Compound; Space group; System; Functional; Remark; Formation energy [eV]
monoclinic RbKAgP; P21/m; neutral vacant Ag site, 32-atom host supercell, chemical potentials taken from the elemental phases; r2SCAN; -; 1.57
Cd5Zn3Se6Te2; R3m; neutral Se vacancy (site 6 of 6), 48-atom cell, from the pure elements; optB88-vdW; doubtful: it includes the strain energy of another functional's geometry; 2.69
tetragonal Mg3Pt12Ge; P4/mmm; neutral Pt on the Mg site (site 1 of 2), 32-atom host supercell, chemical potentials taken from the elemental phases; r2SCAN; -; 2.47
NbSn2S6; -; neutral vacant Sn site in a sheet, 36-atom host supercell, chemical potentials taken from the elemental phases; PET-OMAD-S (machine-learned potential); -; 3.52
cubic Fe15Co; Pm-3m; neutral vacant Fe site (site 4 of 4), 32-atom supercell, Fe-rich conditions; PBEsol; -; 2.48
hexagonal Ti3Rh2In3; P-62m; neutral In on the Ti site, 24-atom host supercell, chemical potentials taken from the elemental phases; r2SCAN; -; 1.35
Zn4STe3; Amm2; neutral Te-on-Zn antisite (next to 1 S and 3 Te), 32-atom cell, from the pure elements; r²SCAN+D4; doubtful: it includes the strain energy of another functional's geometry; 2.77
orthorhombic Sn4Sb3Te; Cmmm; neutral vacant Sb site (site 1 of 2), 32-atom host supercell, chemical potentials taken from the elemental phases; PBEsol; -; 0.99
MgPtAl; Pnma; neutral Pt vacancy, 24-atom cell, from the pure elements; r2SCAN; -; 3.16
tetragonal ordered BaIn3.5Al0.5; P-4m2; neutral In on the Al site, 40-atom host supercell, chemical potentials taken from the elemental phases; PBEsol; -; -0.35
rhombohedral Ti3MoC4; R-3m; neutral vacant Mo site, 32-atom host supercell, chemical potentials taken from the elemental phases; PBEsol; -; 5.17
K2MgCl2I2; I4/mmm; neutral H interstitial, 35-atom cell, from the pure elements; r2SCAN; -; 2.23
monoclinic Se2S; P21; neutral vacant S site, 48-atom supercell, S-rich conditions; LDA; doubtful: it includes the strain energy of another functional's geometry; 1.51
monoclinic AlSCl; P21/m; neutral vacant Cl site, 48-atom host supercell, chemical potentials taken from the elemental phases; r²SCAN+D3(BJ)-ATM; -; 3.82
trigonal Cs2MoF6; P-3m1; neutral vacant Cs site, 27-atom host supercell, chemical potentials taken from the elemental phases; PBEsol; -; 2.85
monoclinic Zn3SSe2; Cm; neutral S on the Se site (site 3 of 4), 36-atom host supercell, chemical potentials taken from the elemental phases; r²SCAN+D3(BJ); -; -0.37